Calculated properties

PBEsol run on Si5C2Ge3 (I-4m2) finished: unit-cell parameter a = 3.579 Å, unit-cell parameter c = 25.14 Å, density ρ = 3.944 g/cc, nearest-neighbor distance averaged over all atoms = 2.162 Å
PBEsol run on BaCaTi2O6 (Amm2) finished: unit-cell parameter a = 7.775 Å, b-axis length = 5.549 Å, unit-cell parameter c = 5.596 Å, density ρ = 5.078 g/cc, nearest-neighbor distance averaged over all atoms = 2.024 Å
PBEsol run on ScZrRu3Ni3 (P-4m2) finished: unit-cell parameter a = 3.838 Å, unit-cell parameter c = 7.408 Å, density ρ = 9.367 g/cc, nearest-neighbor distance averaged over all atoms = 2.648 Å, minimum first-shell coordination distance d_min of Ru = 2.643 Å, maximum first-shell bond length around ruthenium = 2.714 Å
PBEsol run on HfMoO5 (I4mm) finished: unit-cell parameter a = 5.255 Å, unit-cell parameter c = 9.618 Å, density ρ = 4.432 g/cc, nearest-neighbor distance averaged over all atoms = 1.855 Å